formula  space group  method  remark  result
Ti3TeO8  P1, triclinic  r²SCAN  signs depend on the cell's orientation  piezoelectric coefficient d31 3.0 pC/N; piezoelectric coefficient d32 -5.0 pC/N; piezoelectric coefficient d33 -1.9 pC/N; piezoelectric coefficient d34 6.5 pC/N; piezoelectric coefficient d35 -2.2 pC/N; piezoelectric coefficient d36 -1.0 pC/N
Mg3Se2S  Cc, monoclinic  r2SCAN+rVV10 and r2SCAN  signs depend on the cell's orientation  piezoelectric coefficient d11 4.1 pC/N; piezoelectric coefficient d12 -4.1 pC/N; piezoelectric coefficient d13 0.0 pC/N; piezoelectric coefficient d15 5.6 pC/N; piezoelectric coefficient d24 5.9 pC/N; piezoelectric coefficient d26 -8.1 pC/N
LaYO2(O2)  Cm  r²SCAN  signs depend on the cell's orientation  piezoelectric coefficient d11 -4.0 pC/N; piezoelectric coefficient d12 3.2 pC/N; piezoelectric coefficient d13 -0.1 pC/N; piezoelectric coefficient d15 -2.5 pC/N; piezoelectric coefficient d24 -1.6 pC/N; piezoelectric coefficient d26 -0.6 pC/N
HgBeSe2  Pna21  r²SCAN  signs depend on the cell's orientation  piezoelectric coefficient d15 5.6 pC/N; piezoelectric coefficient d24 6.1 pC/N; piezoelectric coefficient d31 1.3 pC/N; piezoelectric coefficient d32 1.4 pC/N; piezoelectric coefficient d33 -1.9 pC/N
ordered Mg0.5Zn0.5Te  R3m, rhombohedral  r2SCAN+rVV10 and r2SCAN  signs depend on the cell's orientation  piezoelectric coefficient d15 -3.2 pC/N; piezoelectric coefficient d22 0.0 pC/N; piezoelectric coefficient d31 -0.6 pC/N; piezoelectric coefficient d33 0.9 pC/N
ZnFeO5P  Cc, monoclinic  r2SCAN+U and HSE06  signs depend on the cell's orientation  piezoelectric coefficient d31 -1.2 pC/N; piezoelectric coefficient d32 4.8 pC/N; piezoelectric coefficient d33 -13.4 pC/N; piezoelectric coefficient d35 15.3 pC/N
Lu13Gd3O24  C2, monoclinic  r2SCAN and HSE06  signs depend on the cell's orientation  piezoelectric coefficient d14 -0.1 pC/N; piezoelectric coefficient d16 -0.8 pC/N; piezoelectric coefficient d21 -0.2 pC/N; piezoelectric coefficient d22 -0.1 pC/N; piezoelectric coefficient d23 0.1 pC/N; piezoelectric coefficient d25 0.1 pC/N
BiAs2S4  P1, triclinic  r2SCAN+rVV10 and r2SCAN  signs depend on the cell's orientation  piezoelectric coefficient d31 19.4 pC/N; piezoelectric coefficient d32 1.1 pC/N; piezoelectric coefficient d33 -45.5 pC/N; piezoelectric coefficient d34 -30.0 pC/N; piezoelectric coefficient d35 24.5 pC/N; piezoelectric coefficient d36 45.0 pC/N
ordered Mg0.5Cd0.5Te  Pm, monoclinic  r2SCAN+rVV10 and r2SCAN  signs depend on the cell's orientation  piezoelectric coefficient d31 -0.9 pC/N; piezoelectric coefficient d32 -0.6 pC/N; piezoelectric coefficient d33 1.6 pC/N; piezoelectric coefficient d35 -1.9 pC/N
YWO4  C2  r2SCAN+U and HSE06  signs depend on the cell's orientation  piezoelectric coefficient d34 11.5 pC/N; piezoelectric coefficient d36 -3.6 pC/N
weberite-type TaSm3O7  C222_1, orthorhombic  r²SCAN  signs depend on the cell's orientation  piezoelectric coefficient d14 -1.6 pC/N; piezoelectric coefficient d25 0.5 pC/N; piezoelectric coefficient d36 -3.1 pC/N
InGe2NbO8  I-4m2  r²SCAN  signs depend on the cell's orientation  piezoelectric coefficient d15 -14.6 pC/N; piezoelectric coefficient d31 -0.5 pC/N
Cd3BeS4  I-42m  r²SCAN  signs depend on the cell's orientation  piezoelectric coefficient d14 -7.9 pC/N; piezoelectric coefficient d36 -6.0 pC/N
ordered Ga0.5Al0.5P  P-4m2, tetragonal  r²SCAN  signs depend on the cell's orientation  piezoelectric coefficient d15 1.0 pC/N; piezoelectric coefficient d31 0.4 pC/N
Bi12MnO20  C2  r2SCAN+U and PBEsol+U  signs depend on the cell's orientation  piezoelectric coefficient d34 43.1 pC/N; piezoelectric coefficient d36 6.4 pC/N
MgTi2O5 (magnesium dititanate)  P2_1, monoclinic  r²SCAN  signs depend on the cell's orientation  piezoelectric coefficient d34 -0.4 pC/N; piezoelectric coefficient d36 1.1 pC/N